Sr<sub>5</sub>Ga<sub>2</sub>Sb (Fmmm, #69), neutral strontium vacancy (14-fold site), 32-atom supercell, elemental reference states by r2SCAN => E<sub>f</sub> 0.8 eV
RbGeF2Cl (P21/m), neutral Rb vacancy, 40-atom cell, from the pure elements by r2SCAN+rVV10 => E<sub>f</sub> 5.2 eV
Y10Sn3Te3 (P-62m), neutral Y vacancy (next to 3 Sn, 3 Te and 2 Y), 32-atom cell, from the pure elements by PET-OMat-S (machine-learned potential) => E<sub>f</sub> 0.9 eV
ScRh2Si (I4/mmm), neutral Sc-on-Rh antisite, 32-atom cell, from the pure elements by r2SCAN => E<sub>f</sub> 1.8 eV
B5PAs2Sb2 (Imm2), neutral Sb vacancy (site 1 of 2), 50-atom cell, from the pure elements by r2SCAN+D3(BJ) => E<sub>f</sub> 4.7 eV
Nb<sub>2</sub>FePtSn<sub>2</sub> (I-42d, #122), neutral niobium antisite on the iron site, 24-atom supercell, elemental reference states by MS1 (remark: doubtful: it includes the strain energy of another functional's geometry) => E<sub>f</sub> 3.4 eV
AgCu<sub>9</sub> (Cmmm, #65), neutral copper vacancy (site 3 of 5), copper-rich, 50 atoms/cell by MACE-MPA-0 (machine-learned potential) => E<sub>f</sub> 0.9 eV
In3GaAl2P6 (Cm), neutral P-on-Al antisite (site 2 of 2), 36-atom cell, from the pure elements by LDA (remark: doubtful: it includes the strain energy of another functional's geometry) => E<sub>f</sub> 3.0 eV
Fe3Co4Pt (I4/mmm), neutral Co-on-Fe antisite (14-fold site), 32-atom cell, from the pure elements by MACE-MPA-0 (machine-learned potential) => E<sub>f</sub> 0.3 eV
CsNaPbF<sub>6</sub> (P312, #149), neutral fluorine vacancy, 27-atom supercell, elemental reference states by HSE06 => E<sub>f</sub> 3.2 eV
Hg4Se3Te (Pmn21), neutral Hg vacancy (site 1 of 3), 32-atom cell, from the pure elements by rMS-RPBEl (remark: doubtful: it includes the strain energy of another functional's geometry) => E<sub>f</sub> 1.8 eV
Ti6Sn2O (Fm-3m), neutral O vacancy, 36-atom cell, from the pure elements by r2SCAN => E<sub>f</sub> 5.1 eV
Ba<sub>3</sub>CaF<sub>8</sub> (I4/mmm, #139), neutral barium vacancy (site 1 of 2), 24-atom supercell, elemental reference states by SevenNet-0 (machine-learned potential) => E<sub>f</sub> 12.4 eV
Li<sub>2</sub>In<sub>2</sub>SiS<sub>6</sub> (Cc, #9), neutral indium vacancy (site 2 of 2), 44-atom supercell, elemental reference states by r2SCAN => E<sub>f</sub> 4.6 eV
TiSn<sub>3</sub>S<sub>7</sub>Se (R3m, #160), neutral sulfur vacancy (site 3 of 3), 24-atom supercell, elemental reference states by r2SCAN => E<sub>f</sub> 1.4 eV
Ga4NP2As (Pm), neutral As-on-P antisite (site 2 of 2), 32-atom cell, from the pure elements by r2SCAN+D3(BJ)-ATM => E<sub>f</sub> 0.3 eV
GeSb<sub>2</sub>Te<sub>4</sub> (Pbam, #55), neutral tellurium interstitial, 28-atom supercell, elemental reference states by SOGGA (remark: doubtful: it includes the strain energy of another functional's geometry) => E<sub>f</sub> -0.1 eV
In<sub>4</sub>AsSb<sub>3</sub> (I-42m, #121), neutral indium antisite on the arsenic site, 32-atom supercell, elemental reference states by AM05 (remark: doubtful: it includes the strain energy of another functional's geometry) => E<sub>f</sub> 1.2 eV
Pt5SnP (P4/mmm), neutral Sn vacancy, 28-atom cell, from the pure elements by rev-vdW-DF2 (remark: doubtful: it includes the strain energy of another functional's geometry) => E<sub>f</sub> 0.8 eV
YGa<sub>5</sub>Al (P4/mmm, #123), neutral gallium antisite on the yttrium site, 28-atom supercell, elemental reference states by MACE-MPA-0 (machine-learned potential) => E<sub>f</sub> 2.3 eV
CaYAgCu (F-43m, #216), neutral silver antisite on the calcium site, 32-atom supercell, elemental reference states by mBEEF (remark: doubtful: it includes the strain energy of another functional's geometry) => E<sub>f</sub> 0.6 eV
Ga<sub>5</sub>N<sub>2</sub>P<sub>2</sub>Sb (Cm, #8), neutral gallium antisite on the nitrogen site (1-fold site), 30-atom supercell, elemental reference states by HSE06 (remark: doubtful: it includes the strain energy of another functional's geometry) => E<sub>f</sub> 0.2 eV
CdMg<sub>4</sub>ZnO<sub>6</sub> (Cm, #8), neutral cadmium interstitial, 36-atom supercell, elemental reference states by MACE-MPA-0+D3(BJ) (machine-learned potential) => E<sub>f</sub> 3.8 eV
NbWTe4 (P-3m1, trigonal), neutral point defect V_W, 48-atom cell, from the pure elements by r2SCAN+SOC (remark: doubtful: it includes the strain energy of another functional's geometry) => E<sub>f</sub> 2.3 eV
HfTi<sub>3</sub>C<sub>2</sub> (P6<sub>3</sub>/mmc, #194), neutral carbon interstitial, 48-atom supercell, elemental reference states by r2SCAN (remark: doubtful: the cells may differ in a second way, such as a distortion that only some of them made, so their differences needn't come from the stated change) => E<sub>f</sub> -2.3 eV
In<sub>5</sub>AlAs<sub>2</sub>Sb<sub>4</sub> (Pm, #6), neutral indium antisite on the antimony site (site 1 of 4), 24-atom supercell, elemental reference states by PET-OMat-S (machine-learned potential) => E<sub>f</sub> 1.4 eV
B<sub>2</sub>NP (P-4m2, #115), neutral phosphorus antisite on the nitrogen site, 64-atom supercell, elemental reference states by r2SCAN => E<sub>f</sub> 1.3 eV
Fe<sub>2</sub>IrCo<sub>5</sub> (I4/mmm, #139), neutral iron vacancy, 32-atom supercell, elemental reference states by PBEsol => E<sub>f</sub> 1.6 eV
Y<sub>2</sub>Au<sub>2</sub>In (P4/mbm, #127), neutral gold vacancy, 30-atom supercell, elemental reference states by r2SCAN+SOC => E<sub>f</sub> 1.8 eV
Co<sub>3</sub>Pt (I4/mmm, #139), neutral cobalt vacancy (site 3 of 3), cobalt-rich, 32 atoms/cell by HSE06 (remark: doubtful: it includes the strain energy of another functional's geometry) => E<sub>f</sub> 0.1 eV
HfSiC<sub>2</sub> (P-4m2, #115), neutral hafnium vacancy, 32-atom supercell, elemental reference states by r2SCAN => E<sub>f</sub> 4.7 eV
Y<sub>2</sub>Ir<sub>4</sub>RhB<sub>4</sub> (Fmmm, #69), neutral iridium vacancy (site 2 of 2), 33-atom supercell, elemental reference states by LDA (remark: doubtful: it includes the strain energy of another functional's geometry) => E<sub>f</sub> 3.4 eV